Calculated properties

## P on Si's site with added H near the interface of Si4O5N2 on Si(001), 7.7 Å into the Si from interface 1
r²SCAN results
remark: one site in one model; not checked against measurements
E<sub>b</sub> vs. free H atom (E<sub>F</sub> at Si midgap, positive if bound): 1.32 eV
energy required to remove H as a free atom with E<sub>F</sub> at the bottom of the Si conduction band: 1.70 eV

## elementary step Si<sub>3</sub>H<sub>8</sub>(ads) + Cl(ads) → SiH<sub>3</sub>SiH<sub>2</sub>SiH<sub>2</sub>(ads) + HCl(ads) on CoSi(100) (Co/Si termination) precovered with 8.5 Cl atoms/nm², A = 1.17 nm²
harmonic transition-state theory on rev-vdW-DF2 results
remark: this method missed its lab check on clean surfaces' barriers; the surface itself rearranges; the layer rearranges into a higher form than its reference, and a lower one may exist; the barrier may be too high, as the path starts above the reactants' lowest state
log10 of the reverse reaction rate per site in s⁻¹ at unit coverages and 300 °C: -3.3

## clean (100) surface of germanium with p(2×2) ordering of buckled dimers, O atom (bonded to C; O-C 1.14 Å; one of 5 alike) of intact adsorbed dicobalt hexacarbonyl tert-butylacetylene, surface concentration Γ = 0.78 nm⁻²
r2SCAN on r2SCAN+rVV10 geometries results
remark: partly dissociated, with a bond stretched by over 18%
atoms-in-molecules (AIM) charge on O in the ground state: -1.15 e
initial-state O 1s CLS range over like atoms (max − min): 0.60 eV

## baddeleyite-type HfO<sub>2</sub>, nearest-neighbor Si<sub>Hf</sub>–Sn<sub>Hf</sub> pair, charge +1, spin 1/2, about C1 symmetry, nucleus: Si with 4 O at 1.64 to 1.67 Å, part of the defect, 2.84 Å from the atom with the most spin
DD-PBE0 on HSE06 geometries results
remark: the isotropic part lacks core polarization
isotropic HFCC of ²⁹Si: 15.9 MHz
²⁹Si dipolar hyperfine coupling T (A∥ = a<sub>iso</sub> + 2T): -0.61 MHz